With HSE06, we obtain for O interstitial near the amorphous ZrO$_2$/amorphous SiO$_2$ interface (interface 1, 0.4 Å into a-ZrO$_2$, charge +2: bonded to 1 O + 1 Zr, charge -2: bonded to 1 Si + 1 Zr) (remark: one site in one model; a metastable level; includes a wider rearrangement of the stack; not converged with the cell's size; this method missed its lab check) a (-1/-2) charge transition level below the CBM of amorphous ZrO$_2$ of 3.95 eV, a (-1/-2) charge transition level above the VBM of amorphous SiO$_2$ of 1.89 eV and a (-1/-2) charge transition level below the CBM of amorphous SiO$_2$ of 5.58 eV.